| crystal | space group | case | theory | median free path (heat carriers) [nm] | median speed (heat carriers) [km/s] | median lifetime (heat carriers) [ps] |
|---|---|---|---|---|---|---|
| Ca2LaRuO6 | P-1 | 600 K | r²SCAN | 14 | 3.2 | 3.5 |
| BaGaSb | P3m1 | 300 K | r2SCAN+rVV10 | 22 | 2.0 | 10 |